Simulation summary

La₄IrAu (No. 11) by r2SCAN → Im ε_inter at ħω = 0.5 eV 88, Im ε_inter at ħω = 0.75 eV 55, Im ε_inter at ħω = 1 eV 41, Im ε_inter at ħω = 1.25 eV 34, Im ε_inter at ħω = 1.5 eV 26, Im ε_inter at ħω = 2 eV 14
SrCo₂Sb₂ (No. 139) by r2SCAN → Im ε_inter at ħω = 0.5 eV 24, Im ε_inter at ħω = 0.75 eV 19, Im ε_inter at ħω = 1 eV 13, Im ε_inter at ħω = 1.25 eV 15, Im ε_inter at ħω = 1.5 eV 16, Im ε_inter at ħω = 2 eV 12
La₃S₅ (No. 193) by r2SCAN → Im ε_inter at ħω = 3 eV 1.6, Im ε_inter at ħω = 5 eV 9.5
SmRuGe (No. 62) by r2SCAN → Im ε_inter at ħω = 0.5 eV 39, Im ε_inter at ħω = 0.75 eV 31, Im ε_inter at ħω = 1 eV 27, Im ε_inter at ħω = 1.25 eV 24, Im ε_inter at ħω = 1.5 eV 25, Im ε_inter at ħω = 2 eV 16
Rh₂AgB (No. 166) by r2SCAN → Im ε_inter at ħω = 0.5 eV 56, Im ε_inter at ħω = 0.75 eV 35, Im ε_inter at ħω = 1 eV 25, Im ε_inter at ħω = 1.25 eV 20, Im ε_inter at ħω = 1.5 eV 17, Im ε_inter at ħω = 2 eV 13
TiZnSn (No. 38) by r2SCAN → Im ε_inter at ħω = 3 eV 17, Im ε_inter at ħω = 5 eV 14
ZrTaMn₄ (No. 160) by r2SCAN → Im ε_inter at ħω = 0.5 eV 60, Im ε_inter at ħω = 0.75 eV 40, Im ε_inter at ħω = 1 eV 34, Im ε_inter at ħω = 1.25 eV 31, Im ε_inter at ħω = 1.5 eV 27, Im ε_inter at ħω = 2 eV 25
Ti₃Tc₂Ag (No. 123) by r2SCAN → Im ε_inter at ħω = 0.5 eV 47, Im ε_inter at ħω = 0.75 eV 33, Im ε_inter at ħω = 1 eV 26, Im ε_inter at ħω = 1.25 eV 28, Im ε_inter at ħω = 1.5 eV 26, Im ε_inter at ħω = 2 eV 25
Y2Pt4Al3Sn (P-4m2) by r2SCAN → Im ε_inter at ħω = 3 eV 9.5, Im ε_inter at ħω = 5 eV 7.4
La₂Rh₄Sn₃As (No. 115) by r2SCAN → Im ε_inter at ħω = 3 eV 9.5, Im ε_inter at ħω = 5 eV 7.5
Ba2Ge2Bi (Cmmm) by r2SCAN+rVV10 → Im ε_inter at ħω = 0.5 eV 29, Im ε_inter at ħω = 0.75 eV 15, Im ε_inter at ħω = 1 eV 20, Im ε_inter at ħω = 1.25 eV 17, Im ε_inter at ħω = 1.5 eV 15, Im ε_inter at ħω = 2 eV 12
Sr₃Ag₄Sn₄ (No. 71) by r2SCAN → Im ε_inter at ħω = 0.5 eV 41, Im ε_inter at ħω = 0.75 eV 31, Im ε_inter at ħω = 1 eV 17, Im ε_inter at ħω = 1.25 eV 12, Im ε_inter at ħω = 1.5 eV 8.8, Im ε_inter at ħω = 2 eV 11
SrMg2Pd2Sn2 (R-3m) by r2SCAN → Im ε_inter at ħω = 0.5 eV 67, Im ε_inter at ħω = 0.75 eV 41, Im ε_inter at ħω = 1 eV 29, Im ε_inter at ħω = 1.25 eV 17, Im ε_inter at ħω = 1.5 eV 11, Im ε_inter at ħω = 2 eV 5.2
YPt4Au (F-43m) by r2SCAN → Im ε_inter at ħω = 0.5 eV 42, Im ε_inter at ħω = 0.75 eV 32, Im ε_inter at ħω = 1 eV 43, Im ε_inter at ħω = 1.25 eV 32, Im ε_inter at ħω = 1.5 eV 24, Im ε_inter at ħω = 2 eV 19
TaNb₄Ga₃ (No. 140) by r2SCAN → Im ε_inter at ħω = 0.5 eV 79, Im ε_inter at ħω = 0.75 eV 40, Im ε_inter at ħω = 1 eV 32, Im ε_inter at ħω = 1.25 eV 30, Im ε_inter at ħω = 1.5 eV 30, Im ε_inter at ħω = 2 eV 23
BaZnIn₄ (No. 63) by r2SCAN → Im ε_inter at ħω = 0.5 eV 128, Im ε_inter at ħω = 0.75 eV 75, Im ε_inter at ħω = 1 eV 48, Im ε_inter at ħω = 1.25 eV 40, Im ε_inter at ħω = 1.5 eV 34, Im ε_inter at ħω = 2 eV 20